Simulation summary

compound	symmetry	system	theory	remark	defect formation energy [eV]
rhombohedral Sn2Si4CGe5	R3	neutral oxygen interstitial defect (O(i)), 24-atom host supercell, chemical potentials taken from the elemental phases	BEEF-vdW	doubtful: it includes the strain energy of another functional's geometry	-2.80
Nb4WC2N3	P-6m2	neutral W vacancy, 40-atom cell, from the pure elements	TM	doubtful: it includes the strain energy of another functional's geometry	3.35
monoclinic Au2AgTe4	C2/c	neutral gold interstitial (Au(i)), 28-atom host supercell, chemical potentials taken from the elemental phases	DFT (PBEsol)	-	0.20
hexagonal BaMnCO3F2	P63/m	neutral manganese vacancy (V(Mn)), 48-atom host supercell, chemical potentials taken from the elemental phases	HSE06 hybrid DFT	doubtful: it includes the strain energy of another functional's geometry	4.67